DFT results

We ran PBEsol on CdZnO2 (P3m1) (on the lattice of HgZnO2) and found that its lowest optical phonon at the zone centre (negative if imaginary) is 69.37 cm⁻¹.

We ran PBEsol on Y5AlAs6 (P-6m2) and found that its energy of formation is -1.03 eV per atom.

We ran HSE03 on Sc2InN3 (I4/mmm) (-0.5% equibiaxial strain in (001)) and found that its calculated band gap is 1.37 eV.

We ran PBE on TiWO5 (I4mm) (at a pressure of 6 GPa) and found that its lattice constant a is 5.146 Å, its lattice constant c is 8.973 Å, its density is 4.356 g/cm³, its mean distance to the nearest neighbour is 1.839 Å and its mean distance from the Ti site to its 5 nearest neighbours is 1.869 Å.